Simulation summary

r2SCAN gives the (001) face of MgTa$_3$Os$_4$ in I4/mmm a workfunction of 3.45 eV.
r2SCAN predicts that the (001) face of PrNiGe$_2$ in Cmcm (spin-restricted) has a workfunction of 3.94 eV.
PBEsol gives the (010) face of Ti$_3$C$_2$N in Immm a workfunction of 3.80 eV.
r2SCAN gives the (100) surface of C15 CaIr2 in Fd-3m a workfunction of 3.84 eV.
r2SCAN gives the (100) surface of cubic perovskite BaNbO3 in Pm-3m a workfunction of 1.83 eV.
r2SCAN predicts that the (110) face of Gd$_2$Hg in I4/mmm has a workfunction of 3.61 eV.
r²SCAN+rVV10 gives the (10-11) face of La$_3$N$_2$ in P-3m1 a workfunction of 2.71 eV.
r2SCAN predicts that the (001) face of UMn$_4$Al$_8$ in I4/mmm has a workfunction of 3.67 eV.
r2SCAN gives the (110) surface of CaIn in Pm-3m a workfunction of 3.17 eV.
r²SCAN+rVV10 gives the (010) surface of Zr2Al3 in Fdd2 a workfunction of 3.90 eV.
r2SCAN predicts that the (100) face of Fe$_2$CoGe in Pmmn has a workfunction of 4.62 eV.
PBEsol gives the (131) face of ThGe$_2$ in Cmmm a workfunction of 3.72 eV.
r2SCAN predicts that the (101) face of Ti$_2$Ge$_3$ in Cmce has a workfunction of 4.45 eV.
r²SCAN+rVV10 predicts that the (100) face of ZrTi$_2$O in Cmmm has a workfunction of 4.01 eV.
PBEsol predicts that the (102) face of YWC$_2$ in Pnma has a workfunction of 3.46 eV.
r2SCAN predicts that the (001) face of LiAg$_5$Cd$_4$ in P-1 has a workfunction of 4.05 eV.
r²SCAN+rVV10 gives the (105) surface of La4Mg in I4/mmm a workfunction of 3.32 eV.
r2SCAN predicts that the (001) face of ScNbGe in P4/nmm has a workfunction of 2.56 eV.
r2SCAN gives the (010) face of TiTaMo in C2/m a workfunction of 4.62 eV.
r²SCAN+rVV10 gives the (10-11) surface of Ce2FeRu3 in R-3m a workfunction of 3.18 eV.
r2SCAN gives the (321) surface of CsCl-type LaAg in Pm-3m a workfunction of 2.79 eV.
r2SCAN gives the (111) face of TbMgNi in Cmcm (spin-restricted) a workfunction of 3.54 eV.
r2SCAN gives the (001) surface of NbPt3 in Pmmn a workfunction of 5.25 eV.
r2SCAN predicts that the (211) face of La$_3$Al in Pm-3m has a workfunction of 2.84 eV.
r2SCAN predicts that the (010) face of AgSn$_2$Sb$_3$ in Cc has a workfunction of 4.56 eV.
r2SCAN gives the (110) surface of TaNbO4 in I41 a workfunction of 3.61 eV.
r²SCAN+rVV10 predicts that the (110) face of LiRhAl$_2$ in Fm-3m has a workfunction of 4.20 eV.
r2SCAN predicts that the (010) face of TaNbW in Fmm2 has a workfunction of 4.79 eV.
r²SCAN+rVV10 predicts that the (111) surface of HgCd2 in I4/mmm has a workfunction of 4.09 eV.
r2SCAN gives the (2-1-13) face of Ag$_3$SnTe$_3$ in R-3 a workfunction of 5.04 eV.
r2SCAN predicts that the (013) surface of Y2NbCo2 in Immm has a workfunction of 3.58 eV.
r2SCAN gives the (100) surface of Ba3PdZn2 in C2/m a workfunction of 2.28 eV.